First-principles data

## tetragonal SrLaIr$_4$Ge$_4$ (No. 123), neutral vacant Ge site (site 1 of 2), 30-atom supercell, referenced to the pure elements
r²SCAN+SOC results
remark: doubtful: it includes the strain energy of another functional's geometry
ΔE$_f$: 2.59 eV

## rhombohedral Sn$_5$SiN$_8$ (No. 166)
r2SCAN results
formation energy per atom: -0.03 eV atom⁻¹

## orthorhombic Cd$_3$Zn$_5$Se$_8$ (No. 25), neutral Zn-on-Cd antisite defect (site 2 of 3), 32-atom supercell, referenced to the pure elements
PET-OMAD-S (machine-learned potential) results
ΔE$_f$: -0.23 eV

## cubic Au$_4$Sn$_3$ (No. 220), Bi-for-Sn substitution, sublattice concentration 1/12
r2SCAN results
mean density of states in a window of roughly ±0.4 eV centred on E$_F$: 0.350 states/eV per atom

## Al2GaInP2Sb2 (Cm, #8)
r2SCAN results
cell length a: 15.46 Å
lattice parameter b: 4.160 Å
unit-cell parameter c: 7.235 Å
D$_{calc}$: 4.373 g/cm3
nearest-neighbor distance averaged over all atoms: 2.506 Å
∠(a, c) of the conventional cell: 117.4 deg

## rhombohedral La$_2$YScO$_6$ (No. 146)
MACE-MPA-0 (machine-learned potential) results
speed of sound (shear waves, polycrystal): 2.930 km/s
Debye characteristic temperature from elastic data: 392.6 K

## LaFe3B4O12 (R32), neutral Fe vacancy, 40-atom cell, from the pure elements
PBEsol results
remark: not the ground state
ΔE$_f$: 4.82 eV

## Co2ZnSi, (110) film, about 11 Å thick (on the ordered crystal's own axes), with Ir for the outermost Co
HSE06 results
vacuum work function: 4.94 eV

## rhombohedral CaGaBSnO$_6$ (No. 146)
LDA results
remark: doubtful
hole eff. mass (directional harmonic avg.): 1.234 m0

## ScHfZr2N (P2/m), Sn substituting for Zr, 1 in 12
r2SCAN results
mean density of states in a window of roughly ±0.4 eV centred on E$_F$: 0.835 states/eV per atom

## tetragonal La$_2$AsP (No. 123)
r2SCAN results
cell length a: 4.336 Å
unit-cell parameter c: 6.133 Å
D$_{calc}$: 5.525 g/cm3
nearest-neighbor distance averaged over all atoms: 3.066 Å
average bond length from P to its 6 closest atoms: 3.066 Å

## rhombohedral Au$_8$AgZn$_6$ (No. 148)
PET-OMat-S (machine-learned potential) results
remark: without LO-TO splitting
ω$_{max}$(Γ): 190 cm⁻¹

## tetragonal Hf$_2$PdCu$_2$(100) slab (No. 127), 3.4 Å slab
HSE06 results
vacuum work function: 3.94 eV

## monoclinic Ga$_5$AlN$_5$As (No. 8), neutral As-on-Ga antisite defect (site 5 of 5), 36 atoms/cell
HSE06 results
mean density of states in a window of roughly ±0.4 eV centred on E$_F$: 0.022 states/eV per atom

## orthorhombic Hf$_3$P(010) slab (No. 63), 15.4 Å slab
r2SCAN results
nearest-neighbor distance averaged over all atoms: 2.677 Å
film thickness measured between the outermost atomic centers: 13.98 Å
minimum nearest-neighbour distance: 2.647 Å

## monoclinic Ca$_2$PtAu(010) slab (No. 11), 6.6 Å slab
PBEsol results
vacuum work function: 3.32 eV

## Br2Cl4Cs2Ir (I4/mmm, no. 139), (100) face, t_film = 3.7 Å
r2SCAN results
electron affinity (EA): 5.82 eV

## Ti4IrAu (P4/mmm), (110) surface, 6.4 Å film
PBEsol results
mean density of states in a window of roughly ±0.2 eV centred on E$_F$: 1.492 states/eV per atom

## rock-salt tantalum carbide (No. 225), Mg-for-Ta substitution, sublattice concentration 1/16
optPBE-vdW results
remark: doubtful: it includes the strain energy of another functional's geometry
substitution energy: 1.42 eV

## CmAs, thin (001)-oriented layer, ca. 12 Å thick
HISS results
remark: doubtful
vacuum work function: 3.99 eV

## orthorhombic Au$_3$SbBi$_2$(100) slab (No. 63), 6.8 Å slab
AM05 results
remark: doubtful
mean density of states in a window of roughly ±0.2 eV centred on E$_F$: 0.450 states/eV per atom

## rhombohedral V$_8$W$_5$ (No. 166), neutral vacant vanadium site (14-fold site), 52 atoms/cell
PBEsol results
mean density of states in a window of roughly ±0.4 eV centred on E$_F$: 0.911 states/eV per atom

## tetragonal Zr$_4$N$_5$(100) slab (No. 87), 14.4 Å slab
PBEsol results
vacuum work function: 2.47 eV

## Co2PdAl3 (P4/mmm)
r2SCAN results
V/N: 12.3 Å^3/atom